DFT results

With GW (G₀W₀@LDA), we obtain for tetragonal bismuth oxybromide [P4/nmm] a calculated band gap of 3.37 eV. Experimentally, BiOBr (P4/nmm) has a band gap of 2.8 eV (matlockite (PbFCl type), approximate). Calculations on trigonal C1 Hf1 O1 Pb1 [P3m1] (at 6 GPa) with RPBE yield a calculated band gap of 0.00 eV. Calculations on L10 PtFe (at 3 GPa) with r²SCAN yield a calculated band gap of 0.00 eV. Calculations on monoclinic Ir1 Li7 Mn4 O12 [C2] with HSE yield a calculated band gap of 1.75 eV. With HSE06@PBE, we obtain for hexagonal As4 I1 K1 O6 [P6/mmm] (under biaxial strain of +1.5% in the (0001) plane, other dimensions fixed) a calculated band gap of 3.09 eV. With HSE06@PBE, we obtain for trigonal ordered AlP0.25As0.75 [P3m1] a calculated band gap of 2.32 eV. Calculations on Mo2Ni [P-3m1] with WC yield a calculated band gap of 0.00 eV. Calculations on monoclinic Al1 Ga2 O12 P3 [C2] ([010] axis strained uniaxially by +2%) with HSE06@PBE yield a calculated band gap of 6.52 eV.